With rigid-ion Morse (force field), we obtain for TiGeO4 (space group P21/c, #14) a ΔE relative to I-4m2 of -37.62 meV per atom.